- Zn2HgBeMg2S6 [C2]: PBEsol harmonic average of the effective mass of holes over crystal directions 0.550 m_0, polycrystalline shear modulus in the Voigt-Reuss-Hill approximation 26.99 GPa, Young's modulus E in the Hill approximation 71.73 GPa, ω_max(Γ) of the simulation cell 530.9 cm-1, polycrystalline Poisson's ratio ν (Hill average) 0.329, longitudinal wave velocity of the polycrystalline aggregate 5.147 km s⁻¹